Simulation summary

[r2SCAN meta-GGA] In-Zn-O in the amorphous phase (In:Zn at. ratio 1:2), O atom (neighbours Zn at 1.94 Å (which has 4 O), Zn at 1.94 Å (3 O), In at 2.28 Å (5 O), In at 2.35 Å (6 O); 2.55 Å from the defect) at an O vacancy (charge +1; the missing O was bonded to 4 Zn; nearest metals Zn at 1.9 Å, Zn at 1.9 Å, Zn at 2.0 Å, Zn at 2.4 Å and Zn at 3.4 Å) (remark: a learned potential made the glass; it may ionize in a larger cell; this form is never the stable one in HSE06): s-orbital spin population in the atom's PAW sphere = 0.005 electrons, p contribution to the atom's net spin in its projector augmented-wave (PAW) sphere = 0.045 electrons
[r2SCAN on r2SCAN+rVV10 geometries] a free-standing (001) film of 4 cation layers cut from polar orthorhombic (Pca21) Hf0.5Zr0.5O2, polar axis c, Hf and Zr in alternate planes, with 2 H2O taken up on each face per 26 Å² cell, faces named by its polarization as cut (remark: not checked against measurements; the film left that phase as it relaxed, and what it became depends on the search; sensitive to the arrangement of H): ΔE_vac (P+ surface minus P− surface) = 0.01 eV
[HISS] monoclinic InGaZnO4 (#10), F interstitial, with its cations ordered, net spin 2 μB at charge +1 and 1 μB at charge 0, in a metastable form at charge 0 (remark: the same atoms are lower as another defect; such values missed their lab check): effective phonon frequency ħΩ for charge state +1 in the +1/0 configuration coordinate diagram = 24 meV, structural relaxation energy of the q = 0 state from the atomic positions of the q = +1 state = 1.52 eV, Huang–Rhys factor in charge state 0, starting from the geometry of charge state +1 = 57, effective phonon frequency ħΩ for charge state 0 in the +1/0 configuration coordinate diagram = 24 meV, emission bandwidth at 0 K for electron capture by a center of charge +1 = 0.47 eV
[ωB97M-V/SMD//B3LYP-D4] sixth intermediate in the aqueous cleavage of the Si-N bond of SiF3-NHSiH3 (a cluster model of silicon nitride) by water (helped by H2PO4⁻), 3 further explicit waters, etchant at 1 mol/L, associative path; at this point: adduct: Wiberg bond index (WBI) for the Si-N bond to the departing group = 0.43, central Si atomic charge (IAO) = 1.93 e, intrinsic atomic orbital (IAO) charge of the departing nitrogen = -0.93 e
[r2SCAN meta-GGA] monoclinic ZrO2 (#14), O vacancy, on the O site with 3 Zr neighbours at a mean 2.09 Å, net spin 1 μB at charge +1 and 0 μB at charge 0, in a metastable form at charge 0 (remark: the host also self-traps holes; such energies were too low in their lab check): vertical emission energy for recombination of a valence band hole with the defect in charge state 0 = 2.54 eV
[PBE0-D3(BJ)] gas-phase reaction WO2(OMe)2 → WO2(OMe) + OMe (remark: not checked against measurements): bond dissociation enthalpy at 298 K = 428.2 kJ/mol, reaction entropy ΔSr (298 K, 1 bar) = 179 J/(mol K)
[r2SCAN meta-GGA] zinc-blende BP, Sb incorporated on the B sublattice, charge +1, 1 unpaired electron: off-centre shift of antimony relative to the lattice site = 0.03 Å
[transition-state theory on r2SCAN+rVV10] pristine Mo(110), reaction Mo(MeCp)(CO)2(NO) → O* + C8H7MoNO2* (Mo(MeCp)(CO)2(NO) = dicarbonyl(methylcyclopentadienyl)(nitrosyl)molybdenum) at a full inhibitor layer of acetic acid (bound by AcOH → C2H3O* + O* + ½ H2; 3.9 per nm²), less one molecule per cell,, 1.54 nm² cell, gas at 10 Pa (remark: not checked against measurements; an unconfirmed saddle; with estimated vibrations): decadic logarithm of the reverse reaction rate constant, k in s⁻¹, at 250 °C = -5.3, log10 of the reactive sticking coefficient at 250 °C = 0.0